1. antiperovskite InSc₃N: DFT (r2SCAN) density 4.95 g/cc, E_compound − E_competing phases -113 meV per atom, E_coh 5.13 eV atom⁻¹, DOS(EF) 0.47 per eV per atom
2. NiTa₄Ge (space group P4/mcc): DFT (r2SCAN) vF (rms) 2.48 10⁵ m/s
3. BiCa₂H₂ (space group I4/mmm): DFT (r2SCAN) density 4.93 g/cc, E_compound − E_competing phases -48 meV per atom, E_coh 3.05 eV atom⁻¹, DOS(EF) 0.12 per eV per atom
4. rock-salt SnAs (space group Fm-3m): r2SCAN+rVV10 bulk modulus 76 GPa, elastic shear modulus 44 GPa, elastic modulus (E) 110 GPa
5. CaSnF6 (space group Fm-3m): DFT (r2SCAN) cell volume per atom 18.7 Å^3/atom
6. MgKAs (space group P6₃/mmc): r2SCAN+rVV10 (remark: without LO-TO splitting) highest-frequency Γ mode without LO–TO splitting 311 cm⁻¹
7. InMg₂AgS₄ (space group Cm): DFT (r2SCAN) bulk elastic modulus 55 GPa
8. GaTl₃F₆ (space group Fm3̄m): DFT (r2SCAN) density 7.30 g/cc, E_compound − E_competing phases 32 meV per atom, E_coh 3.77 eV atom⁻¹